DFT results

With r2SCAN+rVV10, we obtain for a T-phase (P42/nmc) ZrO₂ (110) film with 4 layers of metal ions and vacuum on both sides (indexed on a 3.6 × 3.6 × 5.2 Å cell, with 2 H2O taken up on each face per 26 Å² cell) (remark: not checked against measurements) a separation of cation layers 1 and 2 (layer 1 outermost, mean of the two faces) of 2.542 angstrom and a separation of cation layers 2 and 3 (layer 1 outermost, mean of the two faces) of 2.536 angstrom.